First-principles data

C4H5N3S (P-1, no. 2) by HSE -> theoretical E_g 4.9 eV
RaTi(BO3)2 (R-3m, no. 166) by HSE -> theoretical E_g 3.9 eV
Zn3MnCr8Te16 (R3m, no. 160) by r²SCAN+rVV10 -> theoretical E_g 0.0 eV
KGdMgSe3 (Cmcm, no. 63) by HSE -> theoretical E_g 3.2 eV